First-principles data

cubic CaGeO₃ perovskite by HISS => calculated energy gap 4.12 eV
tungsten aluminum oxide (WAlO₄) [Cmmm, #65], Sc_W, site fraction 1/4 by r2SCAN meta-GGA => a-axis lattice constant 6.359 Å, unit cell dimension b 6.528 Å, lattice parameter c 2.943 Å, avg. dopant–NN distance (6 neighbors) 2.068 Å, lattice volume change on a per-atom basis 2.471 %
Ag-In compound Ag₄In [R3̄m, #166] by r2SCAN meta-GGA => a-axis lattice constant 3.014 Å, lattice parameter c 35.46 Å, density 9.756 g/cm^3, mean nearest-neighbour (NN) spacing 2.903 Å, minimum interatomic distance 2.875 Å
cesium potassium indium bromide (Cs₂KInBr₄) [I4/mmm, #139] by HSE06 hybrid DFT => formation energy -1.62 eV atom⁻¹
magnesium cadmium indium oxide (MgCdIn₄O₈) [R3m, #160], neutral Inᵢ, 28-atom simulation cell by AM05 => calculated occupied-unoccupied gap 0.000 eV
Tl2O2ClBr [Pmm2] by rVV10 => calculated min. direct gap 0.499 eV
magnesium copper oxide (MgCu₆O₈) [Fm3̄m, #225], neutral Mg_Cu, 30-atom simulation cell by HSE06 hybrid DFT => electronic DOS in a window of about ±0.4 eV centered on the Fermi energy 0.302 states/eV per atom
Hf-Fe-Ni compound Hf₂FeNi₆ [C2/m, #12] by r2SCAN meta-GGA => V/N 12.7 Å^3/atom
thallium zirconium selenide (Tl₂ZrSe₃) [P2₁/m, #11], (010) slab, 4.0 Å thick film by HSE06 hybrid DFT => mean nearest-neighbour (NN) spacing 2.703 Å, separation of the film's two opposite outermost atomic planes 2.963 Å, minimum interatomic distance 2.490 Å
MgZnSe2 [I-42d] by DFT (PBEsol) => elastic modulus C13 48.38 GPa, elastic modulus C33 70.20 GPa, elastic modulus C44 29.05 GPa, VRH Poisson's ratio 0.340, polycrystalline longitudinal sound velocity 4.418 km s⁻¹, isotropic aggregate V_S 2.174 km s⁻¹
hafnium tin sulfide (HfSnS₄) [C2/m, #12], neutral Hfᵢ, 36-atom simulation cell by TASK => calculated largest spacing between adjacent energy levels near the Fermi level 0.708 eV, calculated occupied-unoccupied gap 0.000 eV
HfNbN [P4/nmm] by DFT (PBEsol) => electronic DOS in a window of about ±0.4 eV centered on the Fermi energy 0.486 states/eV per atom
Sr-Pd-Zn-In compound Sr₂Pd₄Zn₃In [P4̄m2, #115], neutral Va_Zn (5-fold site), supercell size: 30 atoms, reference: pure elements by HSE06 hybrid DFT (remark: doubtful: it includes the strain energy of another functional's geometry) => energy of formation 1.20 eV
strontium hafnium niobium oxide (Sr₃HfNb₂O₉) [P4/mmm, #123], neutral Va_O (site 2 of 4), 30-atom simulation cell by DFT (PBEsol) => electronic DOS in a window of about ±0.4 eV centered on the Fermi energy 0.210 states/eV per atom
La₂TaN₃O [Immm, #71], neutral Va_Ta, supercell size: 35 atoms, reference: pure elements by optPBE-vdW (remark: doubtful: it includes the strain energy of another functional's geometry) => energy of formation 10.59 eV
Ge₂Si₃C₂ [Cm, #8], neutral Va_Ge (site 3 of 4), supercell size: 42 atoms, reference: pure elements by rMS-RPBEl (remark: doubtful: it includes the strain energy of another functional's geometry) => energy of formation 4.08 eV
In-Sn-Bi compound In₁₀Sn₄Bi [I4/m, #87], (100) slab, 11.2 Å thick film by PET-MAD-S 1.6 (machine-learned potential) => specific surface energy 0.36 J/m²
Y-Rh-Pd compound Y₆Rh₅Pd [Cmmm, #65], neutral Va_Rh (site 2 of 3), 36-atom simulation cell by r2SCAN meta-GGA => electronic DOS in a window of about ±0.4 eV centered on the Fermi energy 0.488 states/eV per atom
inverse perovskite Sr₃SnO, Se_Sn, site fraction 1/8 by TM => calculated occupied-unoccupied gap 0.000 eV
Co-Pd-Ni compound CoPd₃Ni₃ [Imm2, #44] by PET-OMat-S (machine-learned potential) => G_H 68.02 GPa, VRH-averaged elastic modulus E 180.4 GPa, VRH Poisson's ratio 0.326, polycrystalline longitudinal sound velocity 5.082 km s⁻¹, isotropic aggregate V_S 2.582 km s⁻¹, Θ_D (elastic) 367.4 K
Fr3Cu3As2 [R-3m], Ge substituting for As, 1 in 8 by r²SCAN+D3(BJ)-ATM => substitutional energy 1.69 eV
Ni-In compound Ni₃In [P6₃/mmc, #194], (0001) slab, 8.3 Å thick film by HSE06 hybrid DFT => electronic DOS in a window of about ±0.2 eV centered on the Fermi energy 0.289 states/eV per atom, degree of spin polarisation around E_F -10.92 %, max. atomic spin moment m_s 0.967 μ_B
Zn-Al compound Zn₃Al₅ [R3̄m, #166] by r2SCAN meta-GGA => density 4.438 g/cm^3, mean nearest-neighbour (NN) spacing 2.767 Å, a-axis lattice constant 5.659 Å, lattice parameter c 13.40 Å, mean separation ⟨d⟩ between aluminum and its 6 closest neighbors 2.767 Å
Ti-Co-Al compound TiCo₅Al₄ [P4/mmm, #123], (101) slab, 8.4 Å thick film by DFT (PBEsol) => work function Φ 4.14 eV